Simulation summary

According to r²SCAN, hexagonal BaAuSi in P63/mmc has a compression modulus of 61 GPa. According to r2SCAN+U, a (-111) slab of triclinic Mg4InV3P16O48 in P-1 has an E_surf of 0.8 J m-2.